Computed values

Calculations on F at the Σ3 (111)[1-10] symmetric tilt grain boundary in fcc Rh (substituting for Rh 2.2 Å from the boundary plane, one solute atom per 0.75 nm²) with r²SCAN (remark: this method missed its lab check) yield a segregation energy relative to a substitutional site in bulk Rh (negative = favorable segregation) of -0.11 eV.